Formula & Symmetry & Method & ion-clamped dielectric constant & Wavenumber of the lowest optical phonon at the Γ point [cm-1] & Maximum zone-center phonon frequency with LO-TO splitting [cm-1] \\
\hline
okayamalite (Ca2SiB2O7) & - & DFT-r2SCAN & 2.99 & 154 & 1343 \\
Nd2BaO4 & Pnma, orthorhombic & DFT-r2SCAN & 4.21 & 47 & 571 \\
ordered Hf0.875Ti0.125O2 & P-1, triclinic & DFT-HSE06 & 4.45 & 80 & 816 \\
NaBa4B3N6 & Im-3m & DFT-r2SCAN & 4.04 & 47 & 1687 \\